Q: What does SevenNet-0 (machine-learned potential) give for NbNi2Si2 (Fmmm)?
A: The volume is 13.2 Å³/atom.

Task: estimate the GGA-PBEsol result for RbK2Cu3P2 (R-3m) (remark: doubtful).
Answer: static ε_r 11.7

Task: estimate the r²SCAN result for Cu3Al (I4/mmm).
Answer: near-Fermi-level density of states (DOS, window half-width ≈ 0.2 eV) 0.305 states/eV per atom, avg. Fermi velocity v_F 10.02 10⁵ m/s, unscreened plasma energy averaged over polarisation directions 8.642 eV, basal-plane Drude plasma energy ħω_p 8.785 eV, unscreened plasma frequency along c 8.348 eV and orientation-averaged ρλ product 7.297 10⁻¹⁶ Ω m²

Task: estimate the GGA-PBEsol result for CaScGa (P4/nmm) (remark: doubtful).
Answer: ρ(300 K) 74.1 uOhm cm

Task: estimate the GGA-PBEsol result for MoTa2W3 (P-3m1).
Answer: (ρλ)_ab 8.425 10⁻¹⁶ Ω m², (ρλ)_c 8.437 10⁻¹⁶ Ω m², Poisson's ratio from the Hill-averaged bulk and shear moduli 0.309, polycrystalline P-wave velocity 5.051 km s⁻¹, v_t (polycrystal) 2.653 km s⁻¹ and elastic Debye temperature θ_D 349.5 K

Task: estimate the MACE-MPA-0+D3(BJ) (machine-learned potential) result for AgAlSe2 (P3m1).
Answer: softest optical mode frequency at q = 0 (negative if unstable) 45.72 cm^-1

Task: estimate the r²SCAN result for MoIr (Cmmm).
Answer: density 16.04 g/cm³, nearest-neighbor distance averaged over all atoms 2.629 angstrom, lattice parameter along the a axis 6.544 angstrom, b lattice parameter 6.566 angstrom, lattice parameter c 2.777 angstrom and mean distance between the molybdenum site and the 11 closest atoms 2.734 angstrom

Q: What does r²SCAN give for Y3Ru2Cu (P4/mmm)?
A: The near-Fermi-level density of states (DOS, window half-width ≈ 0.2 eV) is 0.540 states/eV per atom, the unscreened plasma energy averaged over polarisation directions is 4.677 eV, the unscreened plasma frequency along c is 5.508 eV, the orientation-averaged ρλ product is 13.30 10⁻¹⁶ Ω m², the (ρλ)_ab is 16.55 10⁻¹⁶ Ω m² and the (ρλ)_c is 9.547 10⁻¹⁶ Ω m².

Q: What does N12 give for In4As3Sb (R3m)?
A: The volume is 29.7 Å³/atom.

Task: estimate the HSE06+D3(BJ) result for Sb4O2S2TeSe (Cm).
Answer: volume 22.0 Å³/atom

Q: What does r²SCAN give for D019 Ti3In (P63/mmc)?
A: The ab-plane electron-phonon resistivity at 300 K is 97.87 uOhm cm, the e-ph resistivity at 300 K (I ∥ c) is 42.33 uOhm cm, the λ_ep is 0.298 and the mean free path l_e of conduction electrons at 300 K is 4.306 nm.

Task: estimate the HSE result for SrYIr4 (F-43m) (in the CaYIr4 lattice).
Answer: computed E_g 0.00 eV

Task: estimate the r2SCAN+SOC result for SrYCd4 (I-4m2).
Answer: volume 28.2 Å³/atom

Task: estimate the PET-OMAD-S (machine-learned potential) result for MgCd4SSe4 (R3m).
Answer: heat of formation -0.70 eV per atom

Q: What does HSE give for Zn2GeSiN4 (I-42m) (-3% uniaxial strain along [001])?
A: The computed direct band gap is 3.328 eV.

Task: estimate the RPA@r2SCAN result for MnZnO2 (P-4m2).
Answer: E_mix (ref. ZnO and MnO, both F-43m) 3.031 meV per atom

Q: What does DFT-LDA give for VRu2Si (Fm-3m) (P = 10 GPa) (remark: not the ground state)?
A: The volume is 12.1 Å³/atom.

Task: estimate the r²SCAN result for Ni6In5Sn (R32) (+2.25% shear deformation between [0001] and [1-100]).
Answer: softest optical mode frequency at q = 0 (negative if unstable) 65.06 cm^-1

Task: estimate the HSE result for Zn2SnSeS3 (Cm).
Answer: computed direct band gap 2.599 eV

Q: What does HSE give for Mg5Hg2S6Se (Imm2)?
A: The heat of formation is -1.18 eV per atom.

Q: What does PET-OMAD-S (machine-learned potential) give for TaNbAsN (Pmm2)?
A: The bulk elastic modulus is 233 GPa.

Q: What does GGA-PBEsol give for Hg6SSe2Te3 (Pm)?
A: The volume is 30.9 Å³/atom.

Task: estimate the r²SCAN result for PdAuIn2 (P-3m1).
Answer: volume 21.2 Å³/atom

Q: What does r²SCAN give for Ti6Cd2Cu (Fmmm) (+2.25% uniaxial strain along [010]) (remark: without LO-TO splitting)?
A: The highest optical phonon frequency at Γ is 285 cm^-1.

Q: What does HSE give for Mg2Cd3S5 (R-3m) (under biaxial strain of +2% in the (10-10) plane, other dimensions fixed)?
A: The computed direct band gap is 2.314 eV.

Task: estimate the GGA-PBEsol result for Hf2SnN (R-3m).
Answer: bulk elastic modulus 155 GPa

Q: What does r2SCAN+D3(BJ) give for MoPtS2Se2 (P-6m2)?
A: The softest optical mode frequency at q = 0 (negative if unstable) is -54.97 cm^-1.

Q: What does HSE06+D3(BJ) give for AgRhF4 (Cmmm)?
A: The computed direct band gap is 2.997 eV.

Q: What does r²SCAN give for Hg2MgSTe2 (Cm)?
A: The avg. 1NN shell distance (Mg site) is 2.427 angstrom.

Task: estimate the PET-MAD-S 1.6 (machine-learned potential) result for Hf2GaBi3 (P-4m2) (-1.5% (001) biaxial strain) (remark: without LO-TO splitting).
Answer: highest optical phonon frequency at Γ 176 cm^-1

Task: estimate the GGA-PBEsol result for MgHg2Se3 (Cmc2_1) (remark: doubtful: the gap is so narrow that the bands may be inverted).
Answer: hole eff. mass (directional harmonic avg.) 0.091 m_e

Task: estimate the HSE06+D3(BJ) result for HfPtS3Te (P3m1) (remark: without LO-TO splitting).
Answer: highest optical phonon frequency at Γ 333 cm^-1